Calculated properties

[GGA-PBE] epsilon-NTa (space group P6̄2m), oxygen-for-nitrogen substitution (ON), 1 of 18 replaced: D(E) averaged from about 0.4 eV below to about 0.4 eV above EF = 0.142 states/eV per atom
[GGA-PBE] alpha-Si₂W, aluminum-for-silicon substitution (AlSi), 1 of 18 replaced (remark: doubtful: it includes the strain energy of another functional's geometry): substitution energy E_sub = 0.1 eV
[vdW-DF-C09] Ga₃In₅Ir₄ (space group P4̄3m), cadmium-for-gallium substitution (CdGa), 1 of 6 replaced: D(E) averaged from about 0.4 eV below to about 0.4 eV above EF = 0.427 states/eV per atom
[r2SCAN meta-GGA] Mg4SnPbO8 (space group F-43m) (remark: doubtful: it includes the strain energy of another functional's geometry): ΔEf = -2.3 eV per atom
[SevenNet-l3i5 (machine-learned potential)] CGe₃Si (space group R3m), aluminum-for-silicon substitution (AlSi) (site 1 of 2), 1 of 8 replaced: substitution energy E_sub = -0.1 eV
[GGA-PBEsol] PbSeSnTe (space group R3m), neutral tellurium vacancy (VTe), 28-site supercell: avg. 1NN radial relaxation around the defect (+ outward, − inward) = -0.149 Å, maximum host-atom displacement Δr_max = 0.378 Å
[r2SCAN meta-GGA] Cd₄SSe₃ (space group P3m1): lattice constant a = 4.298 Å, lattice constant c = 14.02 Å
[HSE06 hybrid DFT] Zn5C2Te (space group P31m), neutral Te-on-C antisite, under -2% of biaxial strain in the (0001) plane (on the ordered crystal's own axes), 24-atom cell: calculated E_LUMO − E_HOMO = 0.000 eV
[GGA-PBE] PdTe2 (space group Pa-3), (001) surface, 6.6 Å film: CBM depth below vacuum = 4.7 eV
[GGA-PBEsol] HfNbO₈Zr₂ (space group Cmm2) (remark: doubtful): D(E) averaged from about 0.4 eV below to about 0.4 eV above EF = 0.350 states/eV per atom
[GGA-PBE] CrFeB8 (space group P2/m), (110) surface, 9.9 Å film (remark: doubtful): γ_surf = 1.8 J/m2
[r2SCAN+D3(BJ)] vulcanite (CuTe) (space group Pmmn): D(E) averaged from about 0.2 eV below to about 0.2 eV above EF = 0.347 states/eV per atom, mean Fermi velocity ⟨vF⟩ = 7.058 10⁵ m/s
[DFT-LDA] MgCdSn2O6 (space group R3), In substituting for Cd, 1 in 4 (remark: doubtful: it includes the strain energy of another functional's geometry): substitution energy E_sub = -0.2 eV
[GGA-PBEsol] MoSSe, neutral molybdenum on the selenium site (MoSe) in a sheet, 36-atom supercell, elemental reference states: ΔEf = 5.1 eV
[DFT-LDA] BaBiO2Cl (space group Cmcm), (100) surface, 11.6 Å film: IP = 6.2 eV
[GGA-PBEsol] FeSi-type RhSi: calculated E_LUMO − E_HOMO = 0.000 eV